First-principles data

Bi$_{2}$Te$_{2}$Se in R-3m, 2D sheet, 3 monolayers / PBE+D3(BJ) / ionization energy 5.0 eV
Ga$_{6}$P$_{3}$As$_{2}$Sb in P3m1, neutral vacancy on the Ga sublattice (VGa) (next to 1 As and 3 P), 36 atoms per supercell / PBE / mean outward shift of the defect site's first shell of neighbours -0.145 Å / largest shift of a host atom 0.346 Å
Cs$_{4}$Ga$_{3}$BSe$_{12}$ in P1 / PBE / mean distance from Ga to its 4 nearest neighbours 2.448 Å
Ag$_{2}$ZnO$_{4}$ in I4$_{1}$/amd, Ga atom occupying a Zn lattice site (GaZn), sublattice concentration 1/4 / PBEsol / lattice constant a 5.812 Å / lattice constant c 10.82 Å / mean distance from the doped site to its 4 nearest neighbours 1.867 Å / change in volume per atom 0.217 %
TaNb$_{2}$N$_{3}$(010) surface in Amm2, 4.4 Å thick film / rev-vdW-DF2 / density of states within about 0.2 eV of the Fermi level 0.974 states/eV per atom
R8 Ge in R-3, Si substituting for Ge (site 1 of 2), 1 in 32 / PET-OMat-S (machine-learned potential) / substitution energy 0.3 eV
Cd$_{4}$H$_{5}$F$_{3}$ in P-43m / PBE (remark: doubtful: it includes the strain energy of another functional's geometry) / formation energy -0.5 eV per atom
ZrSiS in P4/nmm, neutral vacancy on the S sublattice (VS), supercell size: 24 atoms, reference: pure elements / LAK (remark: doubtful: it includes the strain energy of another functional's geometry) / formation energy 3.6 eV
TiSi(110) surface in Fm-3m, 7.2 Å thick film / PBEsol / work function 4.5 eV
CsRbO$_{6}$Cl$_{2}$ in R3m / PBE0@PBE / theoretical band gap 7.8 eV
RuNi2Si6 in I4/mmm / PBE (remark: without LO-TO splitting) / highest zone-center phonon 388 cm⁻¹
InGaTe$_{2}$(11-20) surface in R-3m, 6.4 Å thick film / PET-MAD-S 1.6 (machine-learned potential) / surface energy 0.3 J/m²